DFT results

Q: What does PBEsol on HSE06 geometries give for an interstitial O atom adjacent to a Si monovacancy in 4H-CSi (4H polytype, charge -1, spin 1/2, on the hexagonal site of Si, about Cs symmetry, nucleus: C with 3 Si at 1.79 Å, 3.45 Å from the atom with the most spin)?
A: The ¹³C Fermi contact term a is 51.5 MHz, the ¹³C anisotropic hyperfine parameter b (A∥ = a + 2b) is 12.7 MHz and the Voronoi spin population of the atom is 0.145 electrons.